First-principles data

crystal	space group	system	method	remark	result
ordered Si₀.₅Ge₀.₅	P3̄m1	substitutional phosphorus on the germanium site (P_Ge) (site 2 of 3), 1/24 substitution	LDA	doubtful	total magnetic moment per cell 0.325 μB; maximum spin magnetic moment on a single atom 0.013 μB
ordered PtAl₀.₂₅Ga₁.₇₅	P4̄3m	substitutional silicon on the gallium site (Si_Ga) (site 2 of 3), 1/28 substitution	PBEsol	doubtful	substitution energy E_sub 0.00 eV